Q: What does r²SCAN give for 2H-cuprous chromite?
A: The bulk modulus is 173 GPa.
When CuCrO2 (delafossite, rhombohedral, R-3m) is measured, the bulk modulus is 156 GPa (powder, high-pressure XRD).

Task: estimate the r²SCAN result for K2Cu5Te5 (space group Cmcm).
Answer: bulk modulus 27 GPa

Task: estimate the HSE06 result for Zr3WN6 (space group Cmc2_1).
Answer: theoretical VBM–CBM gap 2.60 eV

Task: estimate the r²SCAN result for BaAlSiH (space group P3m1).
Answer: ρ 3.78 g/cm^3, E_hull (compound itself excluded from the hull) -75 meV/atom and cohesive energy 3.70 eV/atom

Task: estimate the diffusion Monte Carlo on cohesion (with LDA's fixed nodes) result for NaSrBr3 (space group R-3).
Answer: diffusion Monte Carlo cohesive energy 3.59 eV/atom

Task: estimate the r²SCAN result for YTl (space group Cmcm) (no spin).
Answer: enthalpy of formation -0.48 eV/atom

Q: What does r²SCAN give for BaAl2Sb2O7 (space group R32)?
A: The mean atomic volume is 17.2 Å³ per atom.

Task: estimate the r²SCAN result for the (111) face of ScNiSi3 (space group Cmmm) (no spin).
Answer: work function φ 4.24 eV